Calculated properties

| crystal | case | functional | closest nonbonded contact between adsorbate H and surface Hf [Å] | largest adsorption-induced change in C-H bond length [Å] |
|---|---|---|---|---|
| CH4/hydroxylated m-HfO2(001), bridging OH density 7.6 nm⁻² | not dissociated, surface concentration 0.95E14 cm-2 | r2SCAN+rVV10 | 3.13 | 0.005 |